First-principles data

amorphous TiO2 with 4.1 OH per nm², HfCl4 adsorbed on a full inhibitor layer of (dimethylamino)trimethylsilane (bound by SiMe3(NMe2) + H* → SiC3H9* + C2H7N; 3.4 per nm²), 1.46 nm² cell by transition-state theory on ωB97M-V//r2SCAN+rVV10 (remark: not checked against measurements; it binds more strongly between the inhibitors; one patch of a glass that a learned potential made; rates may be too high at low temperature; with estimated vibrations) → log10 of the rate coefficient for molecular desorption in s⁻¹ at 150 °C 11.9, log10 of the rate coefficient for molecular desorption in s⁻¹ at 250 °C 12.8
a-SiO2 (4.1 OH/nm²), tetrakis(ethylmethylamido)hafnium adsorbed on a full inhibitor layer of (dimethylamino)trimethylsilane (bound by SiMe3(NMe2) + H* → SiC3H9* + C2H7N; 2.8 per nm²), less one molecule per cell,, 1.45 nm² cell by transition-state theory on HSE06-D3(BJ)//r2SCAN+rVV10 (remark: not checked against measurements; one patch of a glass that a learned potential made; the slab has a lower form; with estimated vibrations) → log10 of the rate coefficient for molecular desorption in s⁻¹ at 150 °C 10.8, log10 of the rate coefficient for molecular desorption in s⁻¹ at 250 °C 12.6
a-HfO2 (6.7 OH/nm²), (cyclopentadienyl)tris(dimethylamido)hafnium adsorbed on a full inhibitor layer of acetic acid (bound by AcOH + OH* → C2H3O2* + H2O; 6.7 per nm²), less one molecule per cell,, 1.19 nm² cell by transition-state theory on rev-vdW-DF2//r2SCAN+rVV10 (remark: not checked against measurements; a better pose may have been missed; one patch of a glass that a learned potential made; with estimated vibrations) → log10 of the rate coefficient for molecular desorption in s⁻¹ at 150 °C 12.1
Si(100)-(2×1) with two H per dimer, one on each dimer atom, ethanol adsorbed, 1.18 nm² cell by transition-state theory on optB88-vdW//r2SCAN+rVV10 (remark: not checked against measurements) → log10 of the rate coefficient for molecular desorption in s⁻¹ at 150 °C 12.0, log10 of the rate coefficient for molecular desorption in s⁻¹ at 250 °C 12.7, log10 of the rate coefficient for molecular desorption in s⁻¹ at 350 °C 13.1
bare tungsten(110), tetrakis(tert-butoxo)hafnium adsorbed on a full inhibitor layer of butylphosphonic acid (bound by BuPO3H2 → PC4H10O3* + ½ H2; 5.4 per nm²), less one molecule per cell,, 1.48 nm² cell by transition-state theory on r2SCAN+rVV10 (remark: not checked against measurements; the reference layer relaxed to a lower form; with estimated vibrations) → log10 of the rate coefficient for molecular desorption in s⁻¹ at 150 °C 11.9
bare Ru(0001), (cyclopentadienyl)tris(dimethylamido)hafnium adsorbed on a full inhibitor layer of thiophene (bound by thiophene → C4H4S*; 2.5 per nm²), less one molecule per cell,, 1.57 nm² cell by transition-state theory on rev-vdW-DF2//r2SCAN+rVV10 (remark: not checked against measurements; with estimated vibrations) → log10 of the rate coefficient for molecular desorption in s⁻¹ at 150 °C 11.0
bare copper(111), H2 adsorbed, 0.88 nm² cell by transition-state theory on optB88-vdW//r2SCAN+rVV10 (remark: not checked against measurements) → log10 of the rate coefficient for molecular desorption in s⁻¹ at 150 °C 11.8, log10 of the rate coefficient for molecular desorption in s⁻¹ at 250 °C 11.7, log10 of the rate coefficient for molecular desorption in s⁻¹ at 350 °C 11.6, log10 of the rate coefficient for molecular desorption in s⁻¹ at 450 °C 11.6
bare molybdenum(110), HfCl4 adsorbed on a full inhibitor layer of 3-hexyne (bound by hexyne → C6H9* + ½ H2; 3.3 per nm²), 1.54 nm² cell by transition-state theory on rev-vdW-DF2//r2SCAN+rVV10 (remark: not checked against measurements; with estimated vibrations) → log10 of the rate coefficient for molecular desorption in s⁻¹ at 150 °C 12.7